At the r²SCAN level, AlAs (space group F-43m) doped with Te to 1.4×10²¹ cm⁻³ (6.25% substitution of As) (periodic array of neutral dopants, at the undoped r2SCAN lattice, no spin-orbit coupling) (remark: not checked against measurements) shows a M_rms·V_cell for dopant scattering of electrons (q = 1.11 Å⁻¹, states 0.00 eV from E_c) of 73 eV Å³.

According to LAK on r2SCAN geometries, an O atom (bonded to 1 In and 2 Ga at 1.85 to 2.14 Å) in amorphous indium gallium zinc oxide with an atomic ratio of In:Ga:Zn = 5:1:6 (defect-free, quenched sample 5) (remark: such values missed their lab check; a learned potential made the glass) has a ¹⁷O QCC (C_Q) of 4.02 MHz.

At the r²SCAN level, an ordered alloy formed by replacing 1 out of every 16 W atoms with Sn in W (Im-3m) (neutral W15Sn cell of symmetry Pm-3m, in tension along [100], other stresses relaxed) shows a dilatation at 1% applied strain in tension of 0.4 %, a dilatation at 2.5% applied strain in tension of 1.0 %, a dilatation at 5% applied strain in tension of 2.0 %, a dilatation at 7.5% applied strain in tension of 2.8 %, a dilatation at 10% applied strain in tension of 3.4 % and a dilatation at 12.5% applied strain in tension of 3.8 %.

According to r²SCAN, a near-interface O vacancy complexed with 2 F atoms at Si4O5N2/Si(001) (0.3 Å into the amorphous Si4O5N2 from interface 1) (remark: one site in one model; one charge is only metastable; its depth differs with its charge; the same calculation in HSE06 missed its lab check) has an E(+1/0) − E_V, with E_V of Si of -1.29 eV.

At the DD-r2SCAN level, a cobalt dopant on a gallium site (CoGa) in β-Ga2O3 (C2/m) (on the Ga site with 6 O neighbours at a mean 2.00 Å, net spin 2 μB at charge 0 and 3 μB at charge -1, in a metastable form at charge 0) (remark: a lower electronic state was found; the host also self-traps holes; from an extrapolated curve; such barriers missed their lab check, and real ones can be far lower) shows a hole capture barrier E_b (classical, CCD, initial charge state q = -1) of 0.45 eV.

At the PBEsol on r2SCAN geometries level, a cadmium interstitial (Cd_i) in C1 Zr1 (Fm-3m) (remark: not checked against measurements; it pushes an atom of C off its site) shows a solution energy of Cd relative to bulk Cd of 7.57 eV.

According to RPBE//r2SCAN+rVV10, the etch step *RuCl3 + *Cl → RuCl4(g) (the Ru is an adatom, and takes Cl from the terrace) on RuAl(110) with a terrace Cl coverage of 6.0 nm⁻² (1.00 nm² cell) (remark: not checked against measurements; a structure isn't fully relaxed; its electronic state is in doubt; r2SCAN+rVV10's magnetism here may be an artefact; the open-shell product is less sure) has an energy change of reaction through to fully separated products of 2.45 eV and an energy to desorb the gaseous product of 2.09 eV.

According to r²SCAN, an O atom (bonded to 1 In and 2 Ga; 3.90 Å from the defect) at interstitial H (charge -1; as a hydroxyl; nearest metals Ga at 2.4 Å, In at 2.7 Å, Ga at 2.8 Å, Ga at 3.1 Å and Ga at 3.2 Å) in a-In-Ga-O (cation ratio In:Ga = 1:2) (remark: such values missed their lab check; a learned potential made the glass; metals trap two of the electrons, and in HSE06 such forms are almost never as stable as charge +1; includes a lasting rearrangement of the glass) has a ¹⁷O QCC (C_Q) of 6.01 MHz and a quadrupolar asymmetry parameter η_Q of 0.28.

At the TASK level, V_Si near the SiO2/Si0.75Ge0.25(001) interface (Si0.75Ge0.25 pseudomorphic to Si) (5.0 Å into the Si0.75Ge0.25 from interface 1, at a site bonded to 1 Ge + 3 Si) (remark: one site in one model; a nearby site is lower; a lower state of another sort isn't counted; not converged with the cell's size; the same calculation in HSE06 missed its lab check) shows a U_eff = E(q+1) + E(q−1) − 2E(q) at q = 0 of 0.26 eV and a U_eff = E(q+1) + E(q−1) − 2E(q) at q = -1 of 0.47 eV.

At the r²SCAN level, an O atom (bonded to 1 In and 2 Ga; 2.72 Å from the defect) at interstitial H (charge -1; as H on metal; nearest metals Ga at 1.5 Å, Ga at 2.2 Å, Ga at 2.6 Å, Ga at 3.2 Å and Ga at 3.3 Å) in a-In-Ga-O (cation ratio In:Ga = 1:5) (remark: not checked against measurements; a learned potential made the glass; usually not the lowest form at this charge; without the cell's charged background, about 0.2 eV higher per unit of positive charge; with the core hole its sign may differ) shows an O 1s BE shift (initial state only) vs. mean O BE of the defect-free film of -0.18 eV and an initial-state chemical shift of the O 1s XPS binding energy from the same atom's defect-free value of 0.07 eV.

According to r²SCAN, a freestanding (001) thin film (t = 1.14 nm) of P1 Ta1 (I41md) (8 atomic layers, unlike faces with the top one Ta-terminated, with 9 Cl atoms/nm² adsorbed in an ordered layer on the top face, 300 K, current along the less conductive in-plane <100> axis) (remark: not checked against measurements) has a ballistic conductance per unit width of 3.33 G₀/nm, an area-normalized ballistic conductance of 0.227 ×10¹⁵ S/m², a ratio of ballistic conductance per cross-sectional area to that of the bulk of 4.44 and a conductivity ratio σ/σ_bulk assuming equal, constant relaxation times of 2.77.

According to r²SCAN, a Ga atom (bonded to 4 O and 1 H; to 4 O without the defect; 2.04 Å from the defect) at interstitial H (charge -1; as H on metal; nearest metals Zn at 1.7 Å, Ga at 2.0 Å, In at 2.2 Å, In at 2.3 Å and Zn at 2.9 Å) in amorphous indium gallium zinc oxide with an atomic ratio of In:Ga:Zn = 2:3:1 (remark: such values missed their lab check; a learned potential made the glass; usually not the lowest form at this charge) has a C_Q(⁷¹Ga) of 13.8 MHz and a quadrupolar asymmetry parameter η_Q of 0.72.

According to LAK on r2SCAN geometries, a Ga atom (neighbours O at 1.82, 1.85 and 1.86 Å; nearest metal Ga at 3.04 Å; 1.83 Å from the defect) with the most spin in its sphere at an O vacancy with one H 3.6 Å away (charge 0; as H on metal; the missing O was bonded to 1 Ga and 3 Zn; the metals nearest to the vacant site are Zn at 1.4 Å, Ga at 1.8 Å, Ga at 3.2 Å, Zn at 3.4 Å and Ga at 3.6 Å) in amorphous indium gallium zinc oxide with an atomic ratio of In:Ga:Zn = 1:3:2 (remark: a learned potential made the glass; this form is never the stable one in HSE06) has a local s spin magnetization inside the PAW sphere of 0.082 electrons, a p contribution to the atom's net spin in its projector augmented-wave (PAW) sphere of 0.097 electrons and a spin-up minus spin-down d occupation in the atom's PAW sphere of 0.006 electrons.

At the RPBE//r2SCAN+rVV10 level, the removal of one surface atom as GeCl4(g) on Cl-exchanged Ge(110):H (one H per top Ge atom) with 4.4 H per nm² converted to Cl (1.36 nm² cell) (remark: not checked against measurements; an upper bound) shows a lowest-energy removal cost among the sites examined, any ligands taken off the surface of 2.94 eV.

At the r²SCAN level, a Zn atom (bonded to 3 O and 1 H; to 4 O without the defect; 1.71 Å from the defect) at an O vacancy holding two H (charge 0; as two H on metals; the missing O was bonded to 4 Zn; nearest metals Zn at 2.0 Å, Zn at 2.1 Å, Zn at 2.4 Å, Zn at 2.8 Å and Zn at 2.9 Å) in amorphous Ga-Zn oxide (Ga:Zn = 1:5) (remark: not checked against measurements; a learned potential made the glass; includes a lasting rearrangement of the glass; with the core hole its sign may differ) shows a Zn 1s BE shift (initial state only) vs. mean Zn BE of the defect-free film of 0.56 eV and an initial-state chemical shift of the Zn 1s XPS binding energy from the same atom's defect-free value of 0.84 eV.

According to HSE06-D3(BJ)//r2SCAN+rVV10 with a ωB97M-V cluster correction, the etch step (*Si)3Si(OCH3) + H2O(g) → (*Si)2Si(OCH3)(OH) + *SiH (H2O breaking the Si-Si back bond) on Si(111):H (1 H per top Si) (1.15 nm² cell) (remark: r2SCAN+rVV10 missed its lab check on barriers) has an E_a (from the adsorbed state) of 2.02 eV, a barrier height relative to the separated reactants of 1.77 eV and a backward barrier of 1.88 eV.